DFT results

When V_Ga-mediated Sc_Ga diffusion in β-gallium(III) oxide [C2/m] (path: the lowest for long-range travel along one line, charge -3) is calculated with HSE (remark: depends on the cell's size; a rival form or path lies close; not checked against measurements), the migration volume ΔV_m = ∂E_m/∂P is 4.6 Å3, the dE_m/dε for in-plane biaxial strain, (001) plane (ε > 0 in tension) is 51 meV/% and the change in migration barrier per unit tensile strain, uniaxial stress along [100] is 78 meV/%.
We ran HSE on K diffusing interstitially in sapphire (aluminum oxide) (path: the lowest for long-range travel within one plane, charge +1) (remark: a rival form or path lies close; not checked against measurements) and found that its migration volume ΔV_m = ∂E_m/∂P is -1.3 Å3, its dE_m/dε for in-plane biaxial strain, (001) plane (ε > 0 in tension) is 190 meV/%, its smallest signed change in migration barrier per unit tensile strain over all orientations, uniaxial stress along [100] is -14 meV/% and its maximum strain derivative of the migration barrier over orientations, uniaxial stress along [100] (tensile strain positive) is 118 meV/%.
We ran HSE on H diffusing interstitially in aluminum nitride (AlN) (path: the lowest for long-range travel within one plane, charge +1) (remark: a rival form or path lies close; not checked against measurements) and found that its migration volume ΔV_m = ∂E_m/∂P is -3.9 Å3, its dE_m/dε for in-plane biaxial strain, (001) plane (ε > 0 in tension) is 116 meV/%, its smallest signed change in migration barrier per unit tensile strain over all orientations, uniaxial stress along [100] is 7 meV/% and its maximum strain derivative of the migration barrier over orientations, uniaxial stress along [100] (tensile strain positive) is 109 meV/%.
We ran GGA-PBEsol on B diffusing interstitially in theta-tantalum nitride [P-6m2] (path: the lowest for long-range travel within one plane) (remark: a rival form or path lies close; not checked against measurements) and found that its migration volume ΔV_m = ∂E_m/∂P is -2.5 Å3, its dE_m/dε for in-plane biaxial strain, (001) plane (ε > 0 in tension) is 119 meV/%, its smallest signed change in migration barrier per unit tensile strain over all orientations, uniaxial stress along [100] is -55 meV/% and its maximum strain derivative of the migration barrier over orientations, uniaxial stress along [100] (tensile strain positive) is 225 meV/%.
When P migration by the interstitial mechanism in zinc-blende AlAs [F-43m] (path: the lowest for long-range travel, charge +1) is calculated with r²SCAN (remark: a rival form or path lies close; not checked against measurements), the migration volume ΔV_m = ∂E_m/∂P is -0.2 Å3, the lowest slope of migration energy vs. tensile biaxial strain in the (001) plane among hop orientations is -12 meV/%, the dE_m/dε for in-plane biaxial strain, (001) plane (ε > 0 in tension, max. over orientations) is 7 meV/%, the smallest signed change in migration barrier per unit tensile strain over all orientations, uniaxial stress along [110] is -67 meV/% and the maximum strain derivative of the migration barrier over orientations, uniaxial stress along [110] (tensile strain positive) is 56 meV/%.
We ran GGA-PBEsol on Zn diffusing interstitially in germanium (Ge) (path: the lowest for long-range travel, charge +2) (remark: the same calculation in r2SCAN missed its lab check) and found that its migration volume ΔV_m = ∂E_m/∂P is 3.9 Å3, its dE_m/dε for in-plane biaxial strain, (001) plane (ε > 0 in tension) is -19 meV/%, its smallest signed change in migration barrier per unit tensile strain over all orientations, uniaxial stress along [110] is -14 meV/% and its maximum strain derivative of the migration barrier over orientations, uniaxial stress along [110] (tensile strain positive) is -4 meV/%.
When B migration by the interstitial mechanism in zinc-blende SiGe [F-43m] (an ordered alloy, path: the lowest for long-range travel, charge +1) is calculated with r²SCAN (remark: a rival form or path lies close; not checked against measurements), the migration volume ΔV_m = ∂E_m/∂P is -4.8 Å3, the lowest slope of migration energy vs. tensile biaxial strain in the (001) plane among hop orientations is -4 meV/%, the dE_m/dε for in-plane biaxial strain, (001) plane (ε > 0 in tension, max. over orientations) is 106 meV/%, the smallest signed change in migration barrier per unit tensile strain over all orientations, uniaxial stress along [110] is -73 meV/% and the maximum strain derivative of the migration barrier over orientations, uniaxial stress along [110] (tensile strain positive) is 82 meV/%.
When Co migration by the interstitial mechanism in diamond cubic Si [Fd-3m] (path: the lowest for long-range travel, charge +1) is calculated with HSE (remark: the same calculation in r2SCAN missed its lab check), the migration volume ΔV_m = ∂E_m/∂P is 4.2 Å3, the lowest slope of migration energy vs. tensile biaxial strain in the (001) plane among hop orientations is -39 meV/%, the dE_m/dε for in-plane biaxial strain, (001) plane (ε > 0 in tension, max. over orientations) is -28 meV/%, the smallest signed change in migration barrier per unit tensile strain over all orientations, uniaxial stress along [110] is -24 meV/% and the maximum strain derivative of the migration barrier over orientations, uniaxial stress along [110] (tensile strain positive) is -13 meV/%.
We ran r²SCAN on V_Mo-mediated Zr_Mo diffusion in molybdenum (Mo) (path: the lowest for long-range travel) (remark: the same calculation in PBEsol missed its lab check) and found that its migration volume ΔV_m = ∂E_m/∂P is 0.1 Å3, its lowest slope of migration energy vs. tensile biaxial strain in the (110) plane among hop orientations is -46 meV/%, its dE_m/dε for in-plane biaxial strain, (110) plane (ε > 0 in tension, max. over orientations) is 55 meV/%, its smallest signed change in migration barrier per unit tensile strain over all orientations, uniaxial stress along [100] is -6 meV/% and its maximum strain derivative of the migration barrier over orientations, uniaxial stress along [100] (tensile strain positive) is 8 meV/%.
When migration of the Ta vacancy in bcc tantalum (path: a nearest-neighbour hop) is calculated with r²SCAN (remark: the same calculation in PBEsol missed its lab check), the migration volume ΔV_m = ∂E_m/∂P is 0.3 Å3, the lowest slope of migration energy vs. tensile biaxial strain in the (110) plane among hop orientations is -39 meV/%, the dE_m/dε for in-plane biaxial strain, (110) plane (ε > 0 in tension, max. over orientations) is 33 meV/% and the change in migration barrier per unit tensile strain, uniaxial stress along [100] is -1 meV/%.
We ran HSE on H diffusing interstitially in calcium fluoride (CaF2) [Fm-3m] (path: the lowest for long-range travel, charge -1) (remark: a rival form or path lies close; not checked against measurements) and found that its migration volume ΔV_m = ∂E_m/∂P is 5.0 Å3, its lowest slope of migration energy vs. tensile biaxial strain in the (001) plane among hop orientations is -65 meV/%, its dE_m/dε for in-plane biaxial strain, (001) plane (ε > 0 in tension, max. over orientations) is -25 meV/%, its smallest signed change in migration barrier per unit tensile strain over all orientations, uniaxial stress along [110] is -21 meV/% and its maximum strain derivative of the migration barrier over orientations, uniaxial stress along [110] (tensile strain positive) is -1 meV/%.
When O diffusing interstitially in gold (Au) (path: the lowest for long-range travel) is calculated with r²SCAN (remark: the same calculation in PBEsol missed its lab check), the migration volume ΔV_m = ∂E_m/∂P is -0.1 Å3, the lowest slope of migration energy vs. tensile biaxial strain in the (111) plane among hop orientations is -27 meV/%, the dE_m/dε for in-plane biaxial strain, (111) plane (ε > 0 in tension, max. over orientations) is 10 meV/% and the change in migration barrier per unit tensile strain, uniaxial stress along [100] is 0 meV/%.
We ran HSE on Hf migration by the interstitial mechanism in C [Fd-3m] (path: the lowest for long-range travel, charge 0) (remark: a rival form or path lies close; the same calculation in r2SCAN missed its lab check) and found that its migration volume ΔV_m = ∂E_m/∂P is 1.5 Å3, its lowest slope of migration energy vs. tensile biaxial strain in the (001) plane among hop orientations is -106 meV/%, its dE_m/dε for in-plane biaxial strain, (001) plane (ε > 0 in tension, max. over orientations) is -22 meV/%, its smallest signed change in migration barrier per unit tensile strain over all orientations, uniaxial stress along [110] is -483 meV/% and its maximum strain derivative of the migration barrier over orientations, uniaxial stress along [110] (tensile strain positive) is 462 meV/%.
When Cu migration by the vacancy mechanism in wurtzite BeO [P63mc] (path: the lowest for long-range travel within one plane, on Be's site, paired with a vacancy of Be, charge -2) is calculated with HSE (remark: a rival form or path lies close; not checked against measurements), the migration volume ΔV_m = ∂E_m/∂P is 0.2 Å3.
When V_Rh-mediated Cr_Rh diffusion in rhodium metal (Rh) (path: the lowest for long-range travel) is calculated with r²SCAN (remark: the same calculation in PBEsol missed its lab check), the migration volume ΔV_m = ∂E_m/∂P is 2.1 Å3, the lowest slope of migration energy vs. tensile biaxial strain in the (111) plane among hop orientations is -80 meV/%, the dE_m/dε for in-plane biaxial strain, (111) plane (ε > 0 in tension, max. over orientations) is -37 meV/%, the smallest signed change in migration barrier per unit tensile strain over all orientations, uniaxial stress along [100] is -102 meV/% and the maximum strain derivative of the migration barrier over orientations, uniaxial stress along [100] (tensile strain positive) is 30 meV/%.
When Cl diffusing interstitially in indium phosphide (InP) (path: the lowest for long-range travel, charge +1) is calculated with r²SCAN (remark: this method missed its lab check), the migration volume ΔV_m = ∂E_m/∂P is 3.2 Å3, the lowest slope of migration energy vs. tensile biaxial strain in the (001) plane among hop orientations is -34 meV/%, the dE_m/dε for in-plane biaxial strain, (001) plane (ε > 0 in tension, max. over orientations) is 30 meV/%, the smallest signed change in migration barrier per unit tensile strain over all orientations, uniaxial stress along [110] is -17 meV/% and the maximum strain derivative of the migration barrier over orientations, uniaxial stress along [110] (tensile strain positive) is 38 meV/%.
We ran r²SCAN on Cl diffusing interstitially in anatase titanium dioxide [I41/amd] (path: the lowest for long-range travel within one plane, charge +1) (remark: a rival form or path lies close; not checked against measurements) and found that its migration volume ΔV_m = ∂E_m/∂P is 4.7 Å3, its dE_m/dε for in-plane biaxial strain, (001) plane (ε > 0 in tension) is 16 meV/%, its smallest signed change in migration barrier per unit tensile strain over all orientations, uniaxial stress along [100] is -134 meV/% and its maximum strain derivative of the migration barrier over orientations, uniaxial stress along [100] (tensile strain positive) is 147 meV/%.
We ran GGA-PBEsol on N diffusing interstitially in ruthenium (Ru) (path: the lowest for long-range travel along one line) (remark: a rival form or path lies close; this method missed its lab check) and found that its migration volume ΔV_m = ∂E_m/∂P is 2.2 Å3, its dE_m/dε for in-plane biaxial strain, (001) plane (ε > 0 in tension) is -244 meV/% and its change in migration barrier per unit tensile strain, uniaxial stress along [100] is -90 meV/%.
We ran r²SCAN on O migration by the interstitial mechanism in 4H-SiC [P63mc] (path: the lowest for long-range travel within one plane, charge 0) (remark: a rival form or path lies close; not checked against measurements) and found that its migration volume ΔV_m = ∂E_m/∂P is 0.5 Å3, its dE_m/dε for in-plane biaxial strain, (001) plane (ε > 0 in tension) is -313 meV/%, its smallest signed change in migration barrier per unit tensile strain over all orientations, uniaxial stress along [100] is -152 meV/% and its maximum strain derivative of the migration barrier over orientations, uniaxial stress along [100] (tensile strain positive) is -112 meV/%.
When V_N-mediated S_N diffusion in rocksalt zirconium nitride [Fm-3m] (path: the lowest for long-range travel) is calculated with r²SCAN (remark: a rival form or path lies close; not checked against measurements), the migration volume ΔV_m = ∂E_m/∂P is 3.8 Å3, the lowest slope of migration energy vs. tensile biaxial strain in the (001) plane among hop orientations is -402 meV/%, the dE_m/dε for in-plane biaxial strain, (001) plane (ε > 0 in tension, max. over orientations) is 52 meV/%, the smallest signed change in migration barrier per unit tensile strain over all orientations, uniaxial stress along [100] is -166 meV/% and the maximum strain derivative of the migration barrier over orientations, uniaxial stress along [100] (tensile strain positive) is 209 meV/%.
We ran GGA-PBEsol on In migration by the vacancy mechanism in BN [F-43m] (path: the lowest for long-range travel, on B's site, paired with a vacancy of B, charge -3) (remark: a rival form or path lies close; not checked against measurements) and found that its migration volume ΔV_m = ∂E_m/∂P is 0.3 Å3, its lowest slope of migration energy vs. tensile biaxial strain in the (001) plane among hop orientations is -134 meV/%, its dE_m/dε for in-plane biaxial strain, (001) plane (ε > 0 in tension, max. over orientations) is 186 meV/%, its smallest signed change in migration barrier per unit tensile strain over all orientations, uniaxial stress along [110] is -116 meV/% and its maximum strain derivative of the migration barrier over orientations, uniaxial stress along [110] (tensile strain positive) is 124 meV/%.
We ran RPBE on Fe migration by the vacancy mechanism in bcc Fe [Im-3m] (path: a nearest-neighbour hop) (remark: this method missed its lab check) and found that its migration volume ΔV_m = ∂E_m/∂P is 1.3 Å3, its lowest slope of migration energy vs. tensile biaxial strain in the (110) plane among hop orientations is -50 meV/%, its dE_m/dε for in-plane biaxial strain, (110) plane (ε > 0 in tension, max. over orientations) is 18 meV/% and its change in migration barrier per unit tensile strain, uniaxial stress along [100] is -4 meV/%.
We ran HSE on Ni diffusing interstitially in CuAu-type InGaAs2 (an ordered alloy, path: the lowest for long-range travel, charge 0) (remark: a rival form or path lies close; not checked against measurements) and found that its migration volume ΔV_m = ∂E_m/∂P is -1.1 Å3, its dE_m/dε for in-plane biaxial strain, (001) plane (ε > 0 in tension) is 13 meV/%, its minimum strain derivative of the migration barrier over orientations, for tensile strain under uniaxial stress along [100] of the tetragonal cell is 2 meV/% and its max. dE_m/dε over orientations (uniaxial stress ∥ [100], tetragonal cell, tensile ε > 0) is 11 meV/%.
When O migration by the interstitial mechanism in zinc-blende GaAs [F-43m] (path: the lowest for long-range travel, charge 0) is calculated with HSE (remark: the same calculation in r2SCAN missed its lab check), the migration volume ΔV_m = ∂E_m/∂P is -0.1 Å3, the lowest slope of migration energy vs. tensile biaxial strain in the (001) plane among hop orientations is -18 meV/%, the dE_m/dε for in-plane biaxial strain, (001) plane (ε > 0 in tension, max. over orientations) is 37 meV/%, the smallest signed change in migration barrier per unit tensile strain over all orientations, uniaxial stress along [110] is -9 meV/% and the maximum strain derivative of the migration barrier over orientations, uniaxial stress along [110] (tensile strain positive) is 38 meV/%.